Computed values

A (11-20) surface slab of TaMo2C (thickness t ≈ 8 Å (ordered-cell indices), V substitution at the outermost Mo sites) was studied in PBEsol, where its work function Φ equals 3.71 eV.

Within WC+SOC, cesium substituting for barium in Ba2IrO4 (space group I4/mmm) (25% Cs doping) is found to have an average DOS within approximately ±0.4 eV of the Fermi level of 0.512 states/eV per atom.

Within r²SCAN, the (110) Fe5PtPd3Ni surface (space group P4mm) (film thickness 3.7 Å) is found to have an average DOS within approximately ±0.2 eV of the Fermi level of 0.745 states/eV per atom, an electron spin polarization in an energy window around EF of -63.46 % and a largest atomic spin magnetic moment of 3.418 Bohr magnetons.

Within r²SCAN, vanadium substituting for gallium in cubic gallium antimonide (1 out of 16) is found to have a total spin moment per cell of 2 Bohr magnetons and a largest atomic spin magnetic moment of 2.137 Bohr magnetons.

Cobalt substituting for chromium in CrWN2 (space group Cm) (1 out of 8) was studied in PBEsol, where its unit-cell parameter a equals 4.925 Å, its lattice constant b equals 2.870 Å, its lattice constant c equals 5.503 Å, its average of the 6 shortest interatomic distances from the doping site equals 2.128 Å and its relative change in volume per atom equals 0.072 %.

Ta2WCo9 (space group P-3m1) was studied in vdW-DF3-opt1, where its average DOS within approximately ±0.4 eV of the Fermi level equals 0.963 states/eV per atom.

Within rVV10, iron substituting for tantalum (14-fold site) in Ta2Se (space group P4/nmm) (1 out of 16) is found to have an average DOS within approximately ±0.4 eV of the Fermi level of 0.660 states/eV per atom, an electron spin polarization in an energy window around EF of 1.66 %, a total spin moment per cell of 2.439 Bohr magnetons and a largest atomic spin magnetic moment of 2.094 Bohr magnetons.

Within r²SCAN, a (110) surface slab of Ta4WRu (ca. 9 Å thick, outermost ruthenium exchanged for iron) is found to have a work function Φ of 4.61 eV.